At the r²SCAN+rVV10 level, Pm-3n V3Sn(110) on Cmc21 BaMgF4(010) shows a shortest nearest-neighbour distance across the interface of 1.97 Å and an interface dipole potential step ΔV of 1.36 eV.